With r2SCAN, we obtain for La2Rh5GaB2 [P4/mbm] an average Bader volume per La atom of 17.5 Å³, an average Bader volume per Rh atom of 17.0 Å³, an average Bader volume per Ga atom of 15.5 Å³ and an average Bader volume per B atom of 8.2 Å³.

Calculations on K2MgHf2Se6 [C2/m] with r2SCAN+rVV10 yield an absolute value of the nuclear quadrupole coupling constant of magnesium of 0.657 MHz, a highest zero-field quadrupole resonance frequency of the Mg nuclei of 0.193 MHz, an electric field gradient (EFG) Vzz at hafnium nuclei of -1.93 ×10²¹ V/m², a quadrupole asymmetry parameter for hafnium of 0.39, an absolute value of the nuclear quadrupole coupling constant of hafnium of 157 MHz and a highest zero-field quadrupole resonance frequency of the Hf nuclei of 33.2 MHz.

Calculations on Nb2Te9 [P-1] with r2SCAN with spin–orbit coupling yield a spin splitting ΔEVB of 0.00 meV, a k-linear spin-splitting coefficient of the valence band of 0.00 eV Å, a magnitude of the conduction-band spin splitting of 0.00 meV and a conduction band spin splitting parameter αc of 0.00 eV Å.

With r2SCAN+U, we obtain for BaNdMn2O5 [P4/mmm] an electric field gradient (EFG) Vzz at barium nuclei of 9.13 ×10²¹ V/m², a quadrupole asymmetry parameter for barium of 0.00, an absolute value of the nuclear quadrupole coupling constant of barium of 52.1 MHz, a highest zero-field quadrupole resonance frequency of the Ba nuclei of 26.1 MHz, an electric field gradient (EFG) Vzz at manganese nuclei of 0.18 ×10²¹ V/m² and a quadrupole asymmetry parameter for manganese of 0.00.

Calculations on CuAg4 [I4/mmm] with r2SCAN yield a R(450 nm) of 64 %, a R(550 nm) of 87 %, a R(633 nm) of 95 % and a R(650 nm) of 96 %.

With r2SCAN+rVV10, we obtain for La2SnBi5 [Cmmm] a cell volume per atom of 30.3 Å3/atom.

With HSE06, we obtain for Zn2GeAs4 [Pnma] a calculated smallest direct band-gap energy Eg,dir of 1.32 eV and a calculated band gap including spin-orbit coupling of 0.97 eV.

With r2SCAN, we obtain for La5YCu6 [Immm] a 5d-projected local density of states at the Fermi level per eV per lanthanum atom of 0.92, a 4f-projected local density of states at the Fermi level per eV per lanthanum atom of 0.12, a 4d-projected local density of states at the Fermi level per eV per yttrium atom of 0.75 and a 3d-projected local density of states at the Fermi level per eV per copper atom of 0.11.

With r2SCAN, we obtain for CrFe4 [Fmmm] an ε1 at 633 nm of -1.5 and an ε2 at 633 nm of 25.

Calculations on Ba2CrO3F [P4/nmm] with r2SCAN+U yield a mh* (ab plane) of 2.2 m_e.

With r2SCAN, we obtain for SrMgAlSn2 [I-4m2] an average Bader volume per Sr atom of 21.6 Å³, an average Bader volume per Mg atom of 7.2 Å³, an average Bader volume per Al atom of 20.6 Å³ and an average Bader volume per Sn atom of 43.0 Å³.

With r2SCAN, we obtain for VPt8 [I4/mmm] a 3d-projected local density of states at the Fermi level per eV per vanadium atom of 0.92 and a 5d-projected local density of states at the Fermi level per eV per platinum atom of 0.95.

Calculations on Na3NpSn2Se6 [C2/m] with r2SCAN+rVV10 yield an occupation n_6d per Np atom of 2.4, an occupation n_5f per Np atom of 3.9, a centroid of the occupied Np 5f PDOS (EF = 0) of -1.35 eV, an occupation n_5s per Sn atom of 1.8, a centroid of the occupied Sn 5s PDOS (EF = 0) of -5.70 eV and an occupation n_5p per Sn atom of 1.7.

With HSE06, we obtain for KLuCr2O8 [P-3m1] a calculated smallest direct band-gap energy Eg,dir of 3.97 eV and a calculated band gap including spin-orbit coupling of 3.95 eV.

With r2SCAN, we obtain for LaMnNiC2 [I-4m2] an interband part of Im ε(ω) at a photon energy of 3 eV of 8.0 and an interband part of Im ε(ω) at a photon energy of 5 eV of 8.9.

With r2SCAN, we obtain for NbVRh6 [P4/mmm] an ε1 at 633 nm of -3.0 and an ε2 at 633 nm of 54.

Calculations on LaRhPdSn2 [P4/nmm] with r2SCAN yield an interband part of Im ε(ω) at a photon energy of 3 eV of 9.9 and an interband part of Im ε(ω) at a photon energy of 5 eV of 7.3.

With r2SCAN, we obtain for Cr6C2N [P-31m] a 3d-projected local density of states at the Fermi level per eV per chromium atom of 0.71, a 2p-projected local density of states at the Fermi level per eV per carbon atom of 0.14 and a 2p-projected local density of states at the Fermi level per eV per nitrogen atom of 0.076.

Calculations on the 193Ir Mössbauer spectrum of IrPdIn2 [Fm-3m] with r2SCAN yield a δ(Ir) relative to metallic Ir of -0.77 mm/s and an Ir Mössbauer ΔEQ of 0.00 mm/s.

With r2SCAN, we obtain for Nb4WGe3 [I4/mcm] a bulk modulus B0 of 205 GPa.

With r2SCAN, we obtain for RuRh2PtGa4 [R-3m] a cell volume per atom of 13.8 Å3/atom.

Calculations on β-TiFeH [Pmma] with r2SCAN yield an electric field gradient (EFG) Vzz at hydrogen nuclei of 0.94 ×10²¹ V/m², a quadrupole asymmetry parameter for hydrogen of 0.14, an absolute value of the nuclear quadrupole coupling constant of hydrogen of 0.065 MHz and a highest zero-field quadrupole resonance frequency of the H nuclei of 0.051 MHz.

With HSE06, we obtain for CdFe2F6 [P42/mnm] a largest unsigned sphere-projected magnetic moment among iron sites of 3.47 Bohr magnetons.

With r2SCAN with spin–orbit coupling, we obtain for Cs2SiH6 [P-3m1] a spin splitting ΔEVB of 0.00 meV, a k-linear spin-splitting coefficient of the valence band of 0.00 eV Å, a magnitude of the conduction-band spin splitting of 0.00 meV and a conduction band spin splitting parameter αc of 0.00 eV Å.